Calculated properties

Compound; Space group; System; Functional; Remark; Result
B₅As₄P; R3m; H interstitial; r²SCAN, against HSE06's band edges; -; "donor level below the CBM 1.22 eV; acceptor energy level EA measured from the top of the valence band 0.73 eV; deepest defect energy level (above the VBM or below the CBM, whichever is closer) 0.73 eV; E_f(H_i⁺, EF = E_VBM) 2.66 eV"
Be3N2; Ia-3; interstitial Cu; a hydrogen-like model (on r²SCAN's band mass); a hydrogen-like estimate; "donor level below the CBM 0.05 eV; deepest defect energy level (above the VBM or below the CBM, whichever is closer) 0.05 eV"
Al₃GaSbAs₃; Pmm2; H interstitial; r²SCAN, against HSE06's band edges; -; "donor level below the CBM 0.98 eV; acceptor energy level EA measured from the top of the valence band 0.38 eV; deepest defect energy level (above the VBM or below the CBM, whichever is closer) 0.38 eV; E_f(H_i⁺, EF = E_VBM) 1.45 eV"
GaBe₂LiS₄; I4̄; substitutional P on the S site; r²SCAN, against HSE06's band edges; -; "donor level below the CBM 2.64 eV; acceptor energy level EA measured from the top of the valence band 1.99 eV; deepest defect energy level (above the VBM or below the CBM, whichever is closer) 1.99 eV; peak position of the acceptor luminescence band 1.48 eV; classical carrier capture barrier ΔEb 0.86 eV"
ScYSrO₄; Pnma; K interstitial; r²SCAN, against HSE06's band edges; -; "donor level below the CBM 0.66 eV; deepest defect energy level (above the VBM or below the CBM, whichever is closer) 0.66 eV"
ordered AlSe₀.₅S₀.₅; R3m; H interstitial; r²SCAN+rVV10, against HSE06's band edges; -; "donor level below the CBM 0.71 eV; acceptor energy level EA measured from the top of the valence band 1.33 eV; deepest defect energy level (above the VBM or below the CBM, whichever is closer) 0.71 eV; E_f(H_i⁺, EF = E_VBM) -0.16 eV"
wurtzite zinc sulphide; -; H interstitial; r²SCAN, against HSE06's band edges; -; "donor level below the CBM 1.29 eV; acceptor energy level EA measured from the top of the valence band 2.15 eV; deepest defect energy level (above the VBM or below the CBM, whichever is closer) 1.29 eV; E_f(H_i⁺, EF = E_VBM) 0.40 eV"
AlLiSi₂As₄; I4̄; substitutional Mg on the Li site; a hydrogen-like model (on r²SCAN's band mass); a hydrogen-like estimate; "donor level below the CBM 0.04 eV; deepest defect energy level (above the VBM or below the CBM, whichever is closer) 0.04 eV"
Zn₄Ba₄Ge₁₉; R3c; substitutional P on the Ge site; a hydrogen-like model (on r²SCAN's band mass); a hydrogen-like estimate; "donor level below the CBM 0.01 eV; deepest defect energy level (above the VBM or below the CBM, whichever is closer) 0.01 eV"
WMg₃N₄; I4̄3m; Cu interstitial; a hydrogen-like model (on r²SCAN's band mass); a hydrogen-like estimate; donor level below the CBM 0.01 eV
ordered AlSb₀.₇₅As₀.₂₅; Pmn2₁; H interstitial; r²SCAN+rVV10, against HSE06's band edges; -; "donor level below the CBM 1.27 eV; acceptor energy level EA measured from the top of the valence band 0.44 eV; deepest defect energy level (above the VBM or below the CBM, whichever is closer) 0.44 eV; E_f(H_i⁺, EF = E_VBM) 1.45 eV"
Bi₃YO₆; R3̄; Na interstitial; r²SCAN, against HSE06's band edges; -; "donor level below the CBM 0.99 eV; deepest defect energy level (above the VBM or below the CBM, whichever is closer) 0.99 eV; acceptor energy level EA measured from the top of the valence band 2.52 eV"
Y3GaO6; Cmc21; N on O's site; r²SCAN, against HSE06's band edges; -; "donor level below the CBM 3.73 eV; dopant acceptor ionization energy EA − EV 2.04 eV; deepest defect energy level (above the VBM or below the CBM, whichever is closer) 2.04 eV"
CH; P-3m1; B on C's site; r²SCAN+rVV10, against HSE06's band edges; -; "donor level below the CBM 4.28 eV; acceptor energy level EA measured from the top of the valence band 1.72 eV; deepest defect energy level (above the VBM or below the CBM, whichever is closer) 1.72 eV; peak position of the acceptor luminescence band 2.67 eV; classical carrier capture barrier ΔEb 4.13 eV"
ordered Hf₀.₅Zr₀.₅Br₄; P2; substitutional Se on the Br site; r²SCAN+rVV10, against HSE06's band edges; -; "donor level below the CBM 2.94 eV; acceptor energy level EA measured from the top of the valence band 1.64 eV; deepest defect energy level (above the VBM or below the CBM, whichever is closer) 1.64 eV; peak position of the acceptor luminescence band 1.34 eV; classical carrier capture barrier ΔEb 0.53 eV"
In₂SeS₂; R3̄m; substitutional Sn on the In site; a hydrogen-like model (on r²SCAN+rVV10's band mass); a hydrogen-like estimate; "donor level below the CBM 0.00 eV; deepest defect energy level (above the VBM or below the CBM, whichever is closer) 0.00 eV"
chalcopyrite LiInTe2; I-42d; Sb on Te's site; r²SCAN+rVV10, against HSE06's band edges; -; "donor level below the CBM 1.89 eV; acceptor energy level EA measured from the top of the valence band 0.98 eV; deepest defect energy level (above the VBM or below the CBM, whichever is closer) 0.98 eV; peak position of the acceptor luminescence band 1.02 eV; classical carrier capture barrier ΔEb 0.82 eV"
Tl₄Na₂RbI₇; I4/mmm; H interstitial; r²SCAN, against HSE06's band edges; -; "donor level below the CBM 1.70 eV; acceptor energy level EA measured from the top of the valence band 1.37 eV; deepest defect energy level (above the VBM or below the CBM, whichever is closer) 1.37 eV"
BaCu2Se2; Pnma; interstitial H; r²SCAN, against HSE06's band edges; -; "donor level below the CBM 1.07 eV; acceptor energy level EA measured from the top of the valence band 0.84 eV; deepest defect energy level (above the VBM or below the CBM, whichever is closer) 0.84 eV; E_f(H_i⁺, EF = E_VBM) 1.30 eV"
TiCd₂O₄; Fd3̄m; substitutional N on the O site; r²SCAN, against HSE06's band edges; -; "donor level below the CBM 2.78 eV; depth of the deepest N level 1.75 eV; acceptor energy level EA measured from the top of the valence band 1.75 eV"
TaAsO₄; I4̄; substitutional Zn on the As site; r²SCAN, against HSE06's band edges; -; "donor level below the CBM 3.70 eV; ionisation energy of the Zn acceptor (EA − E_VBM) 1.18 eV; deepest defect energy level (above the VBM or below the CBM, whichever is closer) 1.18 eV"
BiAsO₃; Pna2₁; substitutional Ge on the As site; r²SCAN, against HSE06's band edges; -; "donor level below the CBM 2.03 eV; acceptor energy level EA measured from the top of the valence band 2.01 eV; deepest defect energy level (above the VBM or below the CBM, whichever is closer) 2.01 eV"
Ge3SiO; P3; interstitial H; r²SCAN, against HSE06's band edges; -; "donor level below the CBM 0.45 eV; deepest defect energy level (above the VBM or below the CBM, whichever is closer) 0.45 eV; E_f(H_i⁺, EF = E_VBM) 1.07 eV"
SnCaCs₂Br₆; P2₁/c; H interstitial; r²SCAN+rVV10, against HSE06's band edges; -; "donor level below the CBM 1.57 eV; acceptor energy level EA measured from the top of the valence band 0.52 eV; deepest defect energy level (above the VBM or below the CBM, whichever is closer) 0.52 eV"
Be₄ZnTe₅; R3m; H interstitial; r²SCAN, against HSE06's band edges; -; "donor level below the CBM 2.07 eV; acceptor energy level EA measured from the top of the valence band 0.46 eV; deepest defect energy level (above the VBM or below the CBM, whichever is closer) 0.46 eV; E_f(H_i⁺, EF = E_VBM) 1.68 eV"
Be₃HgTe₄; P4̄3m; H interstitial; r²SCAN+rVV10, against HSE06's band edges; -; "donor level below the CBM 1.12 eV; acceptor energy level EA measured from the top of the valence band 0.60 eV; deepest defect energy level (above the VBM or below the CBM, whichever is closer) 0.60 eV; E_f(H_i⁺, EF = E_VBM) 1.43 eV"
orthorhombic CaHfO3; Pnma; interstitial H; r²SCAN, against HSE06's band edges; -; "donor level below the CBM 1.87 eV; acceptor energy level EA measured from the top of the valence band 4.28 eV; deepest defect energy level (above the VBM or below the CBM, whichever is closer) 1.87 eV; defect formation energy of the +1 hydrogen interstitial at the valence band edge with respect to gaseous H₂ -1.94 eV"
Al₅GaO₉; P3̄; Cl interstitial; r²SCAN, against HSE06's band edges; -; "donor level below the CBM 3.59 eV; acceptor energy level EA measured from the top of the valence band 3.57 eV; deepest defect energy level (above the VBM or below the CBM, whichever is closer) 3.57 eV"
SnZnLi₂Te₄; I4̄; H interstitial; r²SCAN+rVV10, against HSE06's band edges; -; "donor level below the CBM 0.61 eV; acceptor energy level EA measured from the top of the valence band 1.18 eV; deepest defect energy level (above the VBM or below the CBM, whichever is closer) 0.61 eV; E_f(H_i⁺, EF = E_VBM) 0.84 eV"
Ga₃₆AsN₃₅; P3m1; H interstitial; r²SCAN, against HSE06's band edges; -; "donor level below the CBM 0.53 eV; acceptor energy level EA measured from the top of the valence band 1.96 eV; deepest defect energy level (above the VBM or below the CBM, whichever is closer) 0.53 eV; E_f(H_i⁺, EF = E_VBM) 0.57 eV"
kyawthuite (bismuth antimonate); -; Cl interstitial; r²SCAN, against HSE06's band edges; -; "donor level below the CBM 1.81 eV; acceptor energy level EA measured from the top of the valence band 2.48 eV; deepest defect energy level (above the VBM or below the CBM, whichever is closer) 1.81 eV"
NbS2I2; C2/m; interstitial H; r²SCAN+rVV10, against HSE06's band edges; -; "donor level below the CBM 1.64 eV; acceptor energy level EA measured from the top of the valence band 1.04 eV; deepest defect energy level (above the VBM or below the CBM, whichever is closer) 1.04 eV; E_f(H_i⁺, EF = E_VBM) 1.18 eV"